DFT results

With r²SCAN, we obtain for the (010) surface of CaMg5Zn2 (space group Immm) a surface energy of 0.8 J/m2.
With r2SCAN with HSE06 band edges, we obtain for the HfGe$_2$/SiGe (110) metal-semiconductor junction a Schottky barrier to the conduction band of 0.771 eV and a Schottky barrier to the valence band of 0.263 eV.
With r2SCAN+rVV10, we obtain for P4/nmm BiOCl(001) on F-43m GaAs(100), fit 2 a work of separation of 0.507 J/m2, a minimum distance across the interface d$_{min}$ of 2.77 Å and an interface dipole potential step ΔV of -0.0202 eV.
With an estimate of the branch point (r2SCAN), we obtain for wurtzite ZnO an E$_{CNL}$ − E$_V$ of 2.39 eV.
With r2SCAN+rVV10 with HSE06 band edges, we obtain for Ir (001) on a rutile-structured SnO$_2$ (110) substrate a Schottky barrier to the conduction band of 0.0392 eV.
With r2SCAN+rVV10, we obtain for I41/amd Sn(101) on P6/mmm TiB2(10-11) a work of separation of 1.96 J/m2, a minimum distance across the interface d$_{min}$ of 2.35 Å and a work function difference (film minus the substrate) of -0.150 eV.
Calculations on a ScS (100) [Fm$\bar{3}$m]/ThOTe (001) [P4/nmm] Schottky contact with r2SCAN+rVV10 with HSE06 band edges (remark: this method failed a lab check: a barrier's change between two metals on one substrate) yield a Schottky barrier to the conduction band of -0.403 eV and a Schottky barrier to the valence band of 0.945 eV.
With r2SCAN+rVV10, we obtain for the Sr$_3$GeO (100) [Pnma]/Cu$_2$O (110) [Pn$\bar{3}$m] interface a work of separation of 2.18 J/m2, a minimum distance across the interface d$_{min}$ of 1.83 Å and an interface dipole potential step ΔV of -1.45 eV.
With r2SCAN+rVV10 with HSE06 band edges, we obtain for P63/mmc Ti(0001) on C2/c ZrMo2O8(20-1) (remark: this method failed a lab check: a barrier's change between two metals on one substrate) a Schottky barrier to the conduction band of 0.339 eV and a Schottky barrier to the valence band of 3.99 eV.
Calculations on the Co$_2$FeAl (110) [Fm$\bar{3}$m]/CuInSe$_2$ (110) [I$\bar{4}$2d] interface with r2SCAN+rVV10 yield a minimum distance across the interface d$_{min}$ of 2.34 Å and an interface dipole potential step ΔV of 0.366 eV.
With r2SCAN+rVV10, we obtain for P42/mnm SnO2(110) on P63mc CdS(10-10) a work of separation of 1.23 J/m2, a minimum distance across the interface d$_{min}$ of 2.18 Å and an interface dipole potential step ΔV of 1.02 eV.
With r2SCAN+rVV10 with HSE06 band edges, we obtain for SiGe (110) [F$\bar{4}$3m] covered by BeTe (110) [F$\bar{4}$3m] a valence band discontinuity ΔE$_v$ (positive if higher in the film) of -0.796 eV and a conduction band discontinuity ΔE$_c$ (positive if higher in the film) of 0.580 eV.